Computed values

intermetallic HfPdGa2 (Pnma, No. 62) by DFT-r2SCAN => calculated band gap 0.0 eV
barium aluminum tin hydride (BaAlSnH), thin film exposing the (11-20) face, ≈11-Å-thick layer with the outermost H substituted by Cl, indices in the ordered crystal's lattice basis by HISS => ionization potential 4.4 eV
intermetallic MoAl4 (Cm, No. 8), Al-site Bi (site 4 of 7), substitution level 1/24 by AM05 (remark: doubtful: it includes the strain energy of another functional's geometry) => substitution energy 1.2 eV
HfTiAsP (P-6m2), Si substituting for As (next to 6 Hf), 12.5% Si by DFT-r2SCAN => lattice constant a 3.636 Å, lattice constant c 12.20 Å, mean distance from the doped site to its 6 nearest neighbours 2.705 Å, change in volume per atom -0.012 %
Al6P3As2Sb (Cm, No. 8), Al-site Be (site 4 of 6), substitution level 1/36 by r2SCAN+D3(BJ)-ATM => calculated widest gap near the Fermi level 1.017 eV, calculated gap between filled and empty levels 0.000 eV
barium silver iridium fluoride (BaAg2IrF8) (P2/m, No. 10), neutral Cu interstitial, 36-atom host supercell by r2SCAN+D3(BJ)-ATM (remark: doubtful: the average over energy may be far from the value at the Fermi level itself, and can even change the other way) => density of states within about 0.4 eV of the Fermi level 0.307 states/eV per atom
Zn2Sn2NAs3 (P1) by DFT-PBEsol => volume 21 Å³ per atom
barium titanium niobium oxide (Ba2TiNbO6) (P4/mmm, No. 123) by DFT-r2SCAN => density of states within about 0.4 eV of the Fermi level 0.208 states/eV per atom
zirconium nickel silicide (ZrNi2Si2) (I4/mmm, No. 139), Ni-site Zn, substitution level 1/10 by DFT-PBEsol => density of states within about 0.4 eV of the Fermi level 0.508 states/eV per atom
intermetallic Au3Cu2 (C2/m, No. 12), (001)-oriented surface, slab thickness = 13.4 Å by vdW-DF-cx => density of states within about 0.2 eV of the Fermi level 0.311 states/eV per atom
niobium tungsten molybdenum telluride (NbWMo2Te8) (P-6m2, No. 187) by WC => density of states within about 0.4 eV of the Fermi level 0.304 states/eV per atom
barium hafnium zirconium oxide (Ba2Hf2ZrO8) (C2/m, No. 12) by MACE-MPA-0 (machine-learned potential) => bulk modulus 99 GPa
lanthanum platinum nitride (La2PtN2) (Fmmm, No. 69) by DFT-r2SCAN => elastic Debye temperature 314.7 K
magnesium zinc oxide (Mg2Zn5O7) (C2/m, No. 12), Zn-site Ga (site 1 of 3), substitution level 1/15 by DFT-r2SCAN (remark: doubtful) => substitution energy 1.1 eV
magnesium yttrium tin nitride (Mg2YSnN) (P4/mmm, No. 123), neutral C interstitial, pure-element reservoirs, 30-atom supercell by DFT-PBEsol => defect formation energy 2.5 eV
lead cadmium sulfide (Pb3CdS4) (Imm2, No. 44), neutral S-site vacancy (next to 2 Cd and 3 Pb), 24-atom host supercell by DD-RSH-CAM => calculated widest gap near the Fermi level 1.021 eV, calculated gap between filled and empty levels 1.021 eV
intermetallic Ag5Cu (Amm2, No. 38) by DFT-HSE06 (remark: doubtful: it includes the strain energy of another functional's geometry) => energy of formation 0.1 eV per atom
HfTi3C2N2 (R-3m, No. 166), neutral Hf-on-Ti antisite defect (next to 3 C and 3 N), 32-atom host supercell by HSE12 => density of states within about 0.4 eV of the Fermi level 0.234 states/eV per atom
BaMnFeP2 (I-4m2), (100) surface, 7.6 Å film by DFT (LDA) => calculated band gap 0.0 eV
nickel indium selenide (Ni3In2Se2) (R-3m, No. 166), Se-site N, substitution level 1/8 by vdW-DF-C09 => density of states within about 0.4 eV of the Fermi level 0.505 states/eV per atom
Ta5Ti2C7 (R-3m), Si substituting for C (site 1 of 4), 4.76% Si by DFT-PBEsol => density of states within about 0.4 eV of the Fermi level 0.305 states/eV per atom
Sr4Sn2PO7 (Cm), close pair by SCAN0 => calculated widest gap near the Fermi level 2.206 eV, calculated gap between filled and empty levels 2.206 eV
Sc2NiPtPd2ZnCd (I212121, No. 24) by DFT-PBEsol => density of states within about 0.4 eV of the Fermi level 0.463 states/eV per atom, energy of mixing from Sc2Pt2Pd2ZnCd and Sc2Ni2Pd2ZnCd in the P-4m2 structure 4.261 meV/atom
NbW3S8 (Pm) by r2SCAN+D3(BJ) => density of states within about 0.4 eV of the Fermi level 0.262 states/eV per atom
Ga6AlP5As2 (Cm, No. 8), neutral As-site vacancy (site 2 of 2), 42-atom host supercell by PBEsol+D3(BJ) => net spin moment of the cell 0.995 μB, largest spin moment on one atom 0.138 μB
Zr3Ti3SiAs2 (P-62m, No. 189), (10-10)-oriented surface, slab thickness = 12.0 Å by DFT-PBEsol => density of states within about 0.2 eV of the Fermi level 0.885 states/eV per atom
Nb3MoS7Se (R3m, No. 160) by r2SCAN+SOC => density of states within about 0.4 eV of the Fermi level 0.541 states/eV per atom
intermetallic Au7Ag2In2 (C2/m, No. 12), (110)-oriented surface, slab thickness = 18.6 Å by r2SCAN+SOC (remark: doubtful: it includes the strain energy of another functional's geometry) => surface energy 0.9 J/m²
intermetallic Rh6CoPt2, thin film exposing the (100) face, ≈11-Å-thick layer with the outermost Rh substituted by Cu, indices in the ordered crystal's lattice basis by HISS => net moment 0.8 μB per atom
Sn2Ge5Si5 (P-4m2, No. 115) by DFT-r2SCAN => lattice constant a 4.045 Å, lattice constant c 17.21 Å
calcium copper gallium germanide (CaCu2GaGe) (Imm2, No. 44), (100)-oriented surface, slab thickness = 12.0 Å by optB88-vdW => work function 3.7 eV
MgO (Fm-3m), Cr substituting for Mg, 1 in 27 by DFT-HSE06 => calculated gap between filled and empty levels 2.899 eV, net spin moment of the cell 4 μB, largest spin moment on one atom 3.347 μB